First-principles data

Ti₃Y₅N₈ in R3̄m, -0.8% uniaxial strain along [1-100] by GGA-PBEsol => volume 12.1 Å³/atom
AuZrF₆ in Fm3̄m by GGA-PBEsol => volume 19.2 Å³/atom
HfV2C2 in C2/m, C2/m order by GGA-PBEsol => volume 11.7 Å³/atom
V₂CTe in P6₃/mmc by LDA => volume 13.2 Å³/atom